{"formula": "aqueous [Ga(C3H6NO3)(H2O)4]²⁺", "case": "octahedral, singlet, ligand bound by 1 amine N and 1 carboxyl O, protonated at alcohol O; ligand, in any protonation state: L-serinate", "xc": "B3LYP-D4/C-PCM with 12 explicit outer waters", "mean bond length from Ga to the ligand's carboxyl O [Å]": 1.974, "mean bond length from Ga to the ligand's amine N [Å]": 2.065, "mean bond length from Ga to water [Å]": 2.016, "number of hydrogen bonds donated to the outer waters": 10, "number of hydrogen bonds accepted from the outer waters": 3}